gas-phase reaction VO(OtBu)3 → VO(OH)(OtBu)2 + Me2C=CH2; PBE0-D3(BJ) (remark: not checked against measurements); ΔH‡_298K for a single step: 216.5 kJ/mol; entropy change from reactants to transition state at 298 K and 1 bar, one step: 20 J/(mol K)
gas-phase reaction HfCp2Cl2 + SiH3NHSiH3 → Hf(N(SiH3)2)Cp2Cl + HCl, second reactant: a molecular model of an imide bridge; surface modeled: silicon nitride; ωB97M-V//ωB97X-D3(BJ) (remark: not checked against measurements; the saddle lies below the separated products); singlet TS enthalpy relative to isolated reactants (T = 298 K): 60.9 kJ/mol